{"compound": "a-HfO2 carrying 6.7 OH nm⁻², 5.0 nm⁻² of which were then replaced by Cl", "system": "recoil ejection of Cl from the surface, single trajectory, Cl bonded to 3 Hf atoms of the slab and 2.01 Å lower than the highest atom, given 7.69 eV of kinetic energy along the outward normal, 1.19 nm² supercell, T = 0 K", "method": "r2SCAN molecular dynamics", "remark": "the fragment may still share charge with the slab where its flight was stopped; a learned potential made the glass", "gain in potential energy (at 8.38 fs) [eV]": 0.73, "gain in potential energy (at 17.32 fs) [eV]": 1.96, "gain in potential energy (at 26.32 fs) [eV]": 3.00, "gain in potential energy (at 36.82 fs) [eV]": 3.81, "gain in potential energy (at 48.82 fs) [eV]": 4.35, "gain in potential energy (at 62.32 fs) [eV]": 4.72}
{"compound": "initially bare Al(111), then modified (added Cl: 10.9 per nm²)", "system": "recoil ejection of AlCl2 from the surface, kick along the outward normal to the group AlCl2 as a whole, which has 2 Al-Cl bonds to the surface and whose Al lies 1.96 Å below the highest atom, 0.83 nm² cell at 0 K, one trajectory after a recoil of 3.154 eV", "method": "r2SCAN molecular dynamics", "gain in potential energy (at 666.4 fs) [eV]": 2.03}
{"compound": "Si(111), with one H on each top Si atom, then modified (added HF: 3.5 per nm²)", "system": "recoil ejection of SiH2F from the surface, kick along the outward normal to the group SiH2F as a whole, which has 1 Si-Si bond to the surface and whose Si lies 0.64 Å below the highest atom, 1.15 nm² cell at 0 K, one trajectory after a recoil of 4.737 eV", "method": "r2SCAN molecular dynamics", "gain in potential energy (at 13.3 fs) [eV]": 0.73, "gain in potential energy (at 26.8 fs) [eV]": 1.51, "gain in potential energy (at 41.8 fs) [eV]": 2.08, "gain in potential energy (at 61.3 fs) [eV]": 2.72, "gain in potential energy (at 91.3 fs) [eV]": 3.71, "gain in potential energy (at 139.3 fs) [eV]": 4.06}
{"compound": "Si0.5Ge0.5(100)-(2×1) with one H per dimer atom plus 0.8 additional O per nm²", "system": "recoil ejection of SiO from the surface, outward-normal kick to the whole SiO group incl. shared ligands, 3 Si-Ge and 1 O-Si bonds to the surface, Si 2.83 Å below the highest atom, 1.22 nm² cell, 0 K, one trajectory, 10.31 eV recoil", "method": "r2SCAN molecular dynamics", "gain in potential energy (at 8.09 fs) [eV]": 1.38, "gain in potential energy (at 16.82 fs) [eV]": 3.40, "gain in potential energy (at 27.3 fs) [eV]": 4.96, "gain in potential energy (at 40.8 fs) [eV]": 5.83, "gain in potential energy (at 54.3 fs) [eV]": 6.53, "gain in potential energy (at 70.8 fs) [eV]": 7.03}